| formula | space group | functional | net magnetization [μB per atom] |
|---|---|---|---|
| Ir3Y4 | I-43d, no. 220 | DFT-PBE | 0.00 |
| InMgCl3 | R-3c, no. 167 | r2SCAN+rVV10 | 0.00 |
| Nb4TaHf | P4/mmm, no. 123 | DFT-r2SCAN | 0.00 |
| LaTeCl | P4/nmm, no. 129 | rev-vdW-DF2 | 0.00 |
| YAu2Si2 | I4/mmm | DFT-r2SCAN | 0.00 |
| BeH2S2 | Fdd2, no. 43 | DFT-r2SCAN | 0.00 |
| AlYbSi | I4_1md, no. 109 | DFT-r2SCAN | 0.00 |
| Co3Ge2Si | P6/mmm, no. 191 | r2SCAN+rVV10 | 0.00 |
| SnPa5Sb3 | P6_3/mcm, no. 193 | r2SCAN+rVV10 | 0.00 |
| Si2OBr2 | C2/m, no. 12 | r2SCAN+D4 | 0.00 |
| Cu4CaP2 | R-3m, no. 166 | DFT-r2SCAN | 0.00 |
| Ta2BaK2O7 | I4/mmm, no. 139 | DFT-r2SCAN | 0.00 |
| Na12Ti2SiS12 | P-421c | DFT (LDA) | 0.00 |
| Al2BP3O12 | I-4, no. 82 | DFT-r2SCAN | 0.00 |
| AlBe3Cu4 | Im-3m, no. 229 | DFT-r2SCAN | 0.00 |
| AuRaH2 | I4/mcm, no. 140 | r2SCAN+rVV10 | 0.00 |
| matlockite-type BaHCl | - | r2SCAN+D3 | 0.00 |
| MgNaP | Pnma, no. 62 | DFT-r2SCAN | 0.00 |
| delafossite CrAgO2 | R-3m, no. 166 | r2SCAN+U+rVV10 | 0.00 |
| SnS | P2_13, no. 198 | DFT-r2SCAN | 0.00 |
| cubic perovskite MgCsCl3 | Pm-3m, no. 221 | r2SCAN+rVV10 | 0.00 |
| NaMoNF4 | Cc | DFT-r2SCAN | 0.00 |
| PbPd4Mg2Si | R-3m, no. 166 | DFT-r2SCAN | 0.00 |
| Ge2SCl2 | Cmcm | r2SCAN+rVV10 | 0.00 |
| Pb6ScK2 | P-3m1, no. 164 | DFT-r2SCAN | 0.00 |
| Tl4SeCl2 | Cc, no. 9 | r2SCAN+rVV10 | 0.00 |
| 2H-GeSi | - | HSE06+D3 | 0.00 |
| TlCl | Cmcm, no. 63 | rev-vdW-DF2 | 0.00 |
| BiPbRh2Cs | I4mm, no. 107 | DFT-r2SCAN | 0.00 |
| Sc8B2C3 | R-3m, no. 166 | DFT-r2SCAN | 0.01 |
| Li3Cu6Cl5 | P4/mmm | optB86b-vdW | 0.00 |
| ScCa2NaO4 | Cmmm, no. 65 | r2SCAN+rVV10 | 0.00 |